First-principles data

Formula & Symmetry & Case & Theory & Remark & Result \\
\hline
corundum (aluminium oxide) & - & nitrogen–gallium defect pair (NO–GaAl), charge +4, C1 symmetry, local vibrational mode: the 2nd highest of 2, an asymmetric O-N-O stretch & r2SCAN meta-GGA & its lab check passed, but had no case like this & harmonic vibrational wavenumber 934 1/cm; harmonic vibrational frequency with the defect's ¹⁴N replaced by ¹⁵N 920 1/cm; harmonic frequency ω with an O atom 1.39 Å away from the defect's N labeled as ¹⁸O instead of ¹⁶O 923 1/cm \\
amorphous SiO2 with 4.1 OH per nm² & - & band of the bend of OH bonded to Si (mixed with the motion of the slab's own bonds; the lower in wavenumber of 2 such; one mode per cell) at the reacting site before the step O-H* + SiHCl3 → O-SiHCl2* + HCl, 1.5 nm² cell & r²SCAN+rVV10 & such values missed their lab check in r2SCAN+rVV10; one small patch, and a learned potential made the glass; less sure, as it couples to atoms that were held & ω$_{harm}$ 830 1/cm \\
adsorbate-free Ir(111) & - & band of the C-H stretch of CH3 bonded to C (the higher in wavenumber of 2 such; one mode per cell) at the reacting site after the step Pt(MeCp)Me3 → Pt(MeCp)Me2* + Me*, cell area 1.0 nm² & rev-vdW-DF2 & such values missed their lab check in r2SCAN+rVV10; other bonds also changed, which the equation doesn't show; the product may have lower forms & ω$_{harm}$ 2957 1/cm \\
2H-molybdenum(IV) sulfide & P6$_3$/mmc, hexagonal & hydrogen–oxygen defect pair (H$_\text{i}$–O$_\text{S}$), 2H polytype, at the measured lattice, charge 0, Cs symmetry, local vibrational mode: the 3rd highest of 4, a bend or wag of H across its bond to O & HSE06 hybrid DFT & - & harmonic vibrational wavenumber 636 1/cm \\
diamond-cubic Ge & Fd-3m & C on Ge's site next to Sn on Ge's site, at the measured lattice, charge 0, C3v symmetry, local vibrational mode: the highest of 2, 2-fold degenerate & r2SCAN meta-GGA & - & harmonic vibrational wavenumber 525 1/cm; vibrational wavenumber in the harmonic approximation using a cell with 64 sites and a single k point 541 1/cm; harmonic frequency with ¹³C substituted for ¹²C at the defect C atom 506 1/cm \\
β-Si3N4(0001) with 6.0 NH2 and 6.0 NH per nm² & - & band of the bend of CH bonded to two C and Ru (the 4th highest in wavenumber of 4 such; 5 modes per cell) at the reacting site after the step N-H* + RuCp2 → N-Ru(C5H5)* + CpH, 1.5 nm² cell & rev-vdW-DF2 & such values missed their lab check in r2SCAN+rVV10; the product may have lower forms & intensity-weighted mean harmonic frequency 829 1/cm \\
elemental silicon & - & nitrogen–sulfur defect pair (N$_\text{i}$–S$_\text{Si}$), charge 0, Cs symmetry, local vibrational mode: the 2nd highest of 3 & RPBE at r²SCAN's lattice & may depend on the cell's size and k-points & harmonic vibrational wavenumber 658 1/cm \\
aminated monoclinic HfO$_2$(001) with 3.8 bridging NH$_2$ and 3.8 bridging OH per square nanometre & - & band of the bend of OH bonded to two Hf (mixed with the rock of CH3 bonded to Si; the lower in wavenumber of 2 such; one mode per cell) at the reacting site after the step N-H* + SiMe3(NMe2) → N-SiMe3* + HNMe2, cell area 1.1 nm² & r²SCAN+rVV10 & such values missed their lab check in r2SCAN+rVV10; the product may have lower forms & ω$_{harm}$ 853 1/cm \\
adsorbate-free Mo(110) & - & gain peak (mostly the rock of CH3 bonded to C) in the infrared difference spectrum (after less before, reacting groups only, field normal to the surface, 20 cm-1 line width) of the step ZnEt2 → ZnEt* + Et*, cell area 1.1 nm² & r²SCAN+rVV10 & such values missed their lab check in r2SCAN+rVV10; the product may have lower forms & ω$_{harm}$ 1143 1/cm \\
hydrogen-terminated Si-face 4H-SiC(0001) surface (one H on each surface Si) & - & band of the symmetric C-H stretch of CH3 bonded to N (6 modes per cell) at the reacting site after the step Si-H* + Hf(NMe2)4 → Si-Hf(NMe2)3* + HNMe2, cell area 1.0 nm² & r²SCAN+rVV10 & the product may have lower forms & intensity-weighted mean harmonic frequency 2941 1/cm; anharmonic wavenumber estimated from a Morse potential 2809 1/cm; harmonic wavenumber with deuterium substituted for hydrogen 2113 1/cm \\
adsorbate-free Rh(111) & - & band of the C-C stretch of CH bonded to two C and Ru (the higher in wavenumber of 2 such; 2 modes per cell) at the reacting site after the step RuCp2 → Ru(C5H5)* + C5H5*, cell area 1.0 nm² & r²SCAN+rVV10 & such values missed their lab check in r2SCAN+rVV10; the product may have lower forms & intensity-weighted mean harmonic frequency 1371 1/cm; harmonic wavenumber with deuterium substituted for hydrogen 1338 1/cm \\
bromellite (beryllia) & - & hydrogen–lithium defect pair (H$_\text{i}$–Li$_\text{Be}$), charge 0, Cs symmetry, local vibrational mode: the only one, mainly a stretch of O-H & r2SCAN meta-GGA & rough, as the stretch pulls hard on its neighbours & harmonic vibrational wavenumber 3753 1/cm; wavenumber ν̃ in the harmonic approximation for ²H on the defect's H site 2726 1/cm; harmonic frequency ω with an O atom 0.96 Å away from the defect's H labeled as ¹⁸O instead of ¹⁶O 3742 1/cm \\
ordered Hf$_{0.5}$Zr$_{0.5}$O$_2$ & Pc, monoclinic & hydrogen–tungsten defect pair (H$_\text{i}$–W$_\text{Hf}$), polar orthorhombic phase, Hf and Zr in alternate (001) planes, charge 0, C1 symmetry, local vibrational mode: the 2nd highest of 3 & RPBE at r²SCAN's lattice & - & harmonic vibrational wavenumber 1228 1/cm \\
OH-terminated amorphous InGaZnO$_4$ (6.9 OH nm⁻²) & - & band of the skeletal bend at C bonded to three C and N (mixed with the skeletal bend at SiH2 bonded to N and O; the 3rd highest in wavenumber of 3 such; one mode per cell) at the reacting site before the step O-H* + O-SiH2(NHtBu)* → (O)2SiH2* + tBuNH2 (earlier: SiH2(NHtBu)2 binds at O-H and loses NHtBu as tBuNH2), cell area 1.2 nm² & rev-vdW-DF2 & such values missed their lab check in r2SCAN+rVV10; one small patch, and a learned potential made the glass & ω$_{harm}$ 327 1/cm \\
wurtzite ZnO & P63mc & N on O's site next to interstitial Zn, charge +1, C1 symmetry, local vibrational mode: the 3rd highest of 3 found about its light atoms, mostly of atoms other than the defect's N, in a phonon gap & PBEsol at r²SCAN's lattice & its lab check passed, but had no case like this & harmonic vibrational wavenumber 277 1/cm \\
cubic BAs & F-43m & interstitial H, charge -1, C3v symmetry, local vibrational mode: the highest of 4, mainly a stretch of B-H & r2SCAN meta-GGA & - & harmonic vibrational wavenumber 2417 1/cm; vibrational wavenumber in the harmonic approximation using a cell with 64 sites and a single k point 2385 1/cm; wavenumber ν̃ in the harmonic approximation for ²H on the defect's H site 1761 1/cm; harmonic frequency with ¹⁰B replacing one ¹¹B atom 1.20 Å from the defect's H 2424 1/cm \\